* CASN (CaAlSiN3) (Cc): r²SCAN+D3 lattice parameter a 9.817 Å, b-axis length 5.629 Å, unit-cell parameter c 5.023 Å, interaxial angle β 90.14 degrees
* tetragonal CsAuCl3 perovskite (I4/mmm): DFT-r2SCAN theoretical E_gap 0.68 eV